formula, space group, functional, result
B5H2InO10, "C2, #5", hybrid DFT (HSE06), electronic permittivity 2.91; refractive index 1.71; birefringence 0.053; reflectance below the gap 0.068; electronic polarisability 13.3 Å³ per formula unit
CrO8P2Sr, "C2/m, #12", hybrid DFT (HSE06), electronic permittivity 3.68; refractive index 1.92; birefringence 0.342; reflectance below the gap 0.099; electronic polarisability 16.7 Å³ per formula unit
FMoO4P, "C2/m, #12", hybrid DFT (HSE06), electronic permittivity 3.35; refractive index 1.83; birefringence 0.223; reflectance below the gap 0.086; electronic polarisability 9.62 Å³ per formula unit
BrF6K, "R-3m, #166", hybrid DFT (HSE06), electronic permittivity 2.36; refractive index 1.54; birefringence 0.039; reflectance below the gap 0.045; electronic polarisability 9.02 Å³ per formula unit
Ba2O2Se2Sn, "I4/mmm, #139", DFT (r2SCAN), electronic permittivity 5.98; ionic permittivity 14.4; refractive index 2.44; birefringence 0.221; reflectance below the gap 0.176; electronic polarisability 23.5 Å³ per formula unit
Ba2CrCu2F12, "P-1, #2", hybrid DFT (HSE06), electronic permittivity 7.01; refractive index 2.65; birefringence 2.201; reflectance below the gap 0.204; electronic polarisability 35.6 Å³ per formula unit
Th3P4, I-43d, DFT (r2SCAN), electronic permittivity 18.7; ionic permittivity 15.7; refractive index 4.33; birefringence 0.000; reflectance below the gap 0.390; electronic polarisability 33.3 Å³ per formula unit
La2O6Te, "P212121, #19", hybrid DFT (HSE06), electronic permittivity 3.64; refractive index 1.91; birefringence 0.019; reflectance below the gap 0.097; electronic polarisability 15.2 Å³ per formula unit